First-principles data

[r²SCAN] a-InGaZnO4 (low density, 4.75 g/cc), O atom (bonded to 2 In and 1 Zn; 3.92 Å from the defect) at interstitial H (charge -1; as a hydroxyl; nearest metals Ga at 2.3 Å, In at 2.6 Å, Zn at 3.0 Å, Ga at 3.1 Å and In at 3.1 Å) (remark: not checked against measurements; a learned potential made the glass; metals trap two of the electrons, and in HSE06 such forms are almost never as stable as charge +1; without the cell's charged background, about 0.2 eV higher per unit of positive charge; with the core hole its sign may differ): initial-state O 1s binding-energy shift (relative to its element's mean in the defect-free film) = -0.12 eV, initial-state O 1s binding-energy shift (relative to the same atom without the defect) = 0.11 eV